compound & symmetry & system & functional & remark & result & experiment \\
\hline
MgTi3Ir4 & R-3m & - & vdW-DF-C09 & doubtful: it includes the strain energy of another functional's geometry & formation energy -0.80 eV per atom & - \\
Be2Ge2P3Sb & C2 & - & PET-MAD-S 1.6 (machine-learned potential) & - & formation energy -0.20 eV per atom & - \\
tetragonal Sr2ZrO2Se2 & #139 & - & DFT (LDA) & - & atomic volume 19.4 Å³/atom & - \\
hexagonal Mn2Rh3Ge & #194 & - & DFT-r2SCAN & not the ground state & DOS near E_F (about ±0.4 eV) 0.598 states/eV per atom; DOS spin polarization near E_F 5.90 %; polycrystalline shear modulus in the Voigt-Reuss-Hill approximation 61.34 GPa; Young's modulus E in the Hill approximation 164.2 GPa; C11 263.7 GPa; C12 114.2 GPa & - \\
CBrN & Pmmn & -1.6% biaxial strain in the (010) plane & HSE06+D3 & - & lattice parameter a 4.076 Å; unit-cell parameter b 6.131 Å; unit-cell parameter c 5.648 Å; crystal density 2.492 g/cm^3; mean NN distance 1.363 Å; minimum distance from N to its nearest neighbors 1.156 Å & unstrained CBrN (Pmmn): density = 2.015 g/cm³ (293 K) \\
rhombohedral Ni2FeTaO6 & #146 & - & OFR2 & doubtful: it includes the strain energy of another functional's geometry & formation energy -1.72 eV per atom & - \\
Zn2Hg3Te5 & I-4m2 & on the lattice of Cd2Hg3Te5 & DFT-HSE06 & - & theoretical band gap 0.50 eV & - \\
Fe2Pd7 & P-62m & - & PET-OMat-S (machine-learned potential) & - & C44 34.75 GPa; Voigt-Reuss-Hill Poisson ratio ν_VRH 0.344; longitudinal acoustic velocity (polycrystalline average) 4.499 km/s; speed of sound (shear waves, polycrystal) 2.194 km/s; Debye temperature from elastic wave velocities 298.8 K & - \\